Simulation summary

Task: estimate the Stillinger-Weber (force field) result for wurtzite CdTe in P63mc (biaxial ε∥ = +0.75%, (11-20) plane).
Answer: strain energy 0.641 meV per atom and average in-plane stress (σxx + σyy)/2 (tensile > 0) 0.400 GPa

Q: What does PET-OMAD-S (machine-learned potential) give for Be3HgTe4 in P-43m (-1.5% biaxial strain in the (110) plane)?
A: The strain energy is 3.510 meV per atom and the average in-plane stress (σxx + σyy)/2 (tensile > 0) is -1.529 GPa.

Q: What does r2SCAN give for cubic antiperovskite Ca3SnO (biaxial ε∥ = +0.75%, (111) plane)?
A: The strain energy is 1.167 meV per atom and the average in-plane stress (σxx + σyy)/2 (tensile > 0) is 1.096 GPa.

Task: estimate the rev-vdW-DF2 result for Rb2CdF2I2 in I4/mmm (-1.5% biaxial strain in the (001) plane, other dimensions held).
Answer: strain energy 2.853 meV per atom and average in-plane stress (σxx + σyy)/2 (tensile > 0) -1.110 GPa

Task: estimate the AM05 result for PbNb2O6 in C2/m (+3% biaxial strain in the (001) plane).
Answer: strain energy 15.42 meV per atom and average in-plane stress (σxx + σyy)/2 (tensile > 0) 5.433 GPa

Q: What does r²SCAN+D3(BJ)-ATM give for CaC2-type BaO2 (-0.75% axial strain in the [001] direction)?
A: The strain energy is 0.410 meV per atom and the uniaxial normal stress (compression negative) is -1.084 GPa.

Task: estimate the PET-OMAD-S (machine-learned potential) result for zinc-blende BP (-2.4% axial strain in the [001] direction).
Answer: strain energy 5.272 meV per atom and uniaxial normal stress (compression negative) -6.019 GPa

Q: What does PBEsol give for Zn3S2Se in R3m (+1.5% biaxial strain in the (0001) plane)?
A: The strain energy is 3.269 meV per atom and the average in-plane stress (σxx + σyy)/2 (tensile > 0) is 2.125 GPa.

Task: estimate the HSE06 result for Sc2RuPt in P4/mmm (biaxial ε∥ = +1%, (100) plane).
Answer: strain energy 3.370 meV per atom and average in-plane stress (σxx + σyy)/2 (tensile > 0) 3.220 GPa

Task: estimate the CHGNet 0.3.0 (machine-learned potential) result for YMoO3 in Pnma (-1.2% axial strain in the [001] direction) (remark: not the ground state).
Answer: strain energy 0.578 meV per atom and uniaxial normal stress (compression negative) -1.178 GPa

Q: What does r2SCAN give for M-YTaO4 in C2/c (ε = +3% along [100], all other strain components zero)?
A: The strain energy is 8.846 meV per atom and the uniaxial normal stress (compression negative) is 7.250 GPa.

Q: What does rev-vdW-DF2 give for γ-InSe in R3m (+3% axial strain in the [1-100] direction)?
A: The strain energy is 4.070 meV per atom and the uniaxial normal stress (compression negative) is 1.504 GPa.